{"formula": "francium zinc selenide (Fr2ZnSe2)", "sg": "Ibam, #72", "xc": "r²SCAN with spin–orbit coupling", "spin splitting of the valence band [meV]": 0.00, "k-linear spin-splitting coefficient of the valence band [eV Å]": 0.00, "conduction band spin-splitting energy [meV]": 0.00, "linear spin-splitting coefficient of the conduction band [eV Å]": 0.00}